Si(100)-(2×1), with one F on each dimer atom, one impact of a neutral 75 eV Ar atom, incident along the normal, aimed at a point 0.1 Å from the middle of the widest gap between the top atoms, on a line that passes 1.89 Å from Si 1.2 Å below the top and 0.15 Å from Si 2.5 Å below the top, slab at 0 K, depths below the host's highest atom, negative above it by r2SCAN molecular dynamics (remark: one trajectory, not a mean) => kinetic energy of the projectile (at 504.9 fs) 0.14 eV